Task: estimate the r²SCAN+rVV10 result for w-ZnO with 4.17% Ce and 4.17% compensating vacancies on the cation sublattice (zero stress, one Zn44Ce2O48 special quasirandom structure (SQS)).
Answer: mean in-plane Born effective charge of Zn (plane normal to c) 2.08 e, mean Born effective charge of zinc parallel to the c axis 2.14 e, mean in-plane Born effective charge of Ce (plane normal to c) 4.70 e, mean Born effective charge of cerium parallel to the c axis 5.27 e, mean in-plane Born effective charge of O (plane normal to c) -2.10 e and mean Born effective charge of oxygen parallel to the c axis -2.18 e